[r2SCAN+rVV10] BeLiF3 in P-42_1c: V/N = 13.5 Å³/atom
[r2SCAN+rVV10] PbSrI in P4/nmm: V/N = 35.2 Å³/atom
[r²SCAN] LuTlO2 in R-3m: V/N = 16.1 Å³/atom
[r²SCAN] VSiP in P4/nmm: V/N = 13.2 Å³/atom